## FrTaB2O6 (Pmn21)
r²SCAN shifted to the HSE06 gap results
n_∞: 1.78
high-frequency dielectric constant: 3.18
589 nm refractive index: 1.81
long-wavelength refractive-index anisotropy: 0.026
589 nm birefringence: 0.034
Abbe value: 39

## ternary skutterudite Ge3Ir2Se3 (R-3)
r²SCAN shifted to the HSE06 gap results
n_∞: 3.55
high-frequency dielectric constant: 12.6
589 nm refractive index: 4.08
long-wavelength refractive-index anisotropy: 0.003
589 nm birefringence: 0.024
direct absorption onset at α = 1 μm⁻¹: 1.52 eV

## MgMn3Br8 (R-3m)
r²SCAN+U+rVV10 shifted to the HSE06 gap results
n_∞: 1.92
high-frequency dielectric constant: 3.68
589 nm refractive index: 1.96
long-wavelength refractive-index anisotropy: 0.040
589 nm birefringence: 0.045
Abbe value: 32

## RbMgNpTe3 (Cmcm)
r²SCAN+rVV10 shifted to the HSE06 gap results
n_∞: 2.44
high-frequency dielectric constant: 5.95
589 nm refractive index: 2.80
long-wavelength refractive-index anisotropy: 0.278
589 nm birefringence: 0.835
direct absorption onset at α = 1 μm⁻¹: 1.90 eV

## Tl2Sn(PO4)2 (P-3)
r²SCAN shifted to the HSE06 gap results
n_∞: 1.80
high-frequency dielectric constant: 3.25
589 nm refractive index: 1.84
long-wavelength refractive-index anisotropy: 0.010
589 nm birefringence: 0.014
Abbe value: 33

## Ba2ZrTiS6 (R-3m)
r²SCAN shifted to the HSE06 gap results
n_∞: 3.06
high-frequency dielectric constant: 9.36
589 nm refractive index: 3.20
long-wavelength refractive-index anisotropy: 0.104
589 nm birefringence: 0.349
direct absorption onset at α = 1 μm⁻¹: 1.18 eV

## Bi2CuSbS5 (Cmc21)
r²SCAN shifted to the HSE06 gap results
n_∞: 3.48
high-frequency dielectric constant: 12.1
589 nm refractive index: 4.44
long-wavelength refractive-index anisotropy: 0.364
589 nm birefringence: 0.850
direct absorption onset at α = 1 μm⁻¹: 1.40 eV

## Cs5CoO2Te (P4/mmm)
r²SCAN+rVV10 shifted to the HSE06 gap results
n_∞: 1.93
high-frequency dielectric constant: 3.74
589 nm refractive index: 2.28
long-wavelength refractive-index anisotropy: 0.066
589 nm birefringence: 0.439
direct absorption onset at α = 1 μm⁻¹: 1.94 eV

## Rb2ZnGe (Cmcm)
r²SCAN shifted to the HSE06 gap results
n_∞: 2.99
high-frequency dielectric constant: 8.95
589 nm refractive index: 4.55
long-wavelength refractive-index anisotropy: 0.562
589 nm birefringence: 1.709
direct absorption onset at α = 1 μm⁻¹: 0.99 eV

## Cs4NaAg3F12 (I4/mmm)
r²SCAN shifted to the HSE06 gap results
n_∞: 2.21
high-frequency dielectric constant: 4.88
589 nm refractive index: 3.50
long-wavelength refractive-index anisotropy: 0.073
589 nm birefringence: 2.251
direct absorption onset at α = 1 μm⁻¹: 1.78 eV

## ReGaSi (P4/nmm)
r²SCAN shifted to the HSE06 gap + SOC results
n_∞: 4.30
high-frequency dielectric constant: 18.5
589 nm refractive index: 4.91
long-wavelength refractive-index anisotropy: 0.288
589 nm birefringence: 1.091
direct absorption onset at α = 1 μm⁻¹: 1.09 eV

## K5CoO2S (P4/mmm)
r²SCAN+rVV10 shifted to the HSE06 gap results
n_∞: 1.78
high-frequency dielectric constant: 3.16
589 nm refractive index: 1.91
long-wavelength refractive-index anisotropy: 0.085
589 nm birefringence: 0.212
direct absorption onset at α = 1 μm⁻¹: 2.36 eV

## V3SeI7 (P1)
r²SCAN+U+rVV10 shifted to the HSE06 gap results
n_∞: 2.65
high-frequency dielectric constant: 7.02
589 nm refractive index: 2.41
long-wavelength refractive-index anisotropy: 0.381
589 nm birefringence: 0.379
direct absorption onset at α = 1 μm⁻¹: 1.45 eV

## C12H12Cu2N8 (P21/c)
r²SCAN+rVV10 shifted to the HSE06 gap results
n_∞: 1.87
high-frequency dielectric constant: 3.51
589 nm refractive index: 1.97
long-wavelength refractive-index anisotropy: 0.390
589 nm birefringence: 0.475
Abbe value: 8.7

## C18H15NO2 (P-1)
r²SCAN+rVV10 shifted to the HSE06 gap results
n_∞: 1.84
high-frequency dielectric constant: 3.40
589 nm refractive index: 1.91
long-wavelength refractive-index anisotropy: 0.397
589 nm birefringence: 0.478
Abbe value: 15

## La3Ga5O12 (lanthanum gallium garnet) (Ia-3d)
r²SCAN shifted to the HSE06 gap results
n_∞: 1.93
high-frequency dielectric constant: 3.71
589 nm refractive index: 1.96
Abbe value: 45
direct absorption onset at α = 1 μm⁻¹: 4.96 eV
calculated offset of the absorption onset above the band gap: 0.19 eV